Simulation summary

When N8Si3Zr3 (#174) is calculated with DFT (PBEsol), the calculated smallest direct gap is 2.062 eV.